As₄InLaMg₃ [P-42m]
functional: r2SCAN+rVV10
enthalpy of formation: -0.76 eV atom⁻¹